Calculated properties

| Compound | System | Theory | Remark | Isotropic hf interaction constant a of ⁶⁹Ga [MHz] | Dipolar hyperfine coupling T(⁶⁹Ga) (A∥ = A_iso + 2T) [MHz] |
|---|---|---|---|---|---|
| GaN (gallium nitride) | pair made of Al replacing Ga and a N interstitial (Al_Ga–N_i), charge +2, spin 1/2, about C1 symmetry, nucleus: Ga with 4 N at 1.89 to 2.06 Å, 2.84 Å from the atom with the most spin | DD-PBE0 on HSE06 geometries | the isotropic part lacks core polarization | 71.1 | 24.4 |